Calculated properties

the reaction Rh(acac)(cod)* → Rh(cyclo[CCH2CH2CHCHCH2CH2CH])(acac)* + H* on Rh(211) precovered with 5.6 Al per nm², 1.78 nm² cell, acac: acetylacetonate, cod: 1,5-cyclooctadiene; rev-vdW-DF2; C-H distance in the transition state (breaking bond) 1.45 Å; magnitude of the transition state's imaginary frequency (rigid slab) 584 cm-1; net Bader charge on the adsorbate in the transition state -1.01 e; zero-point correction to the forward barrier -0.20 eV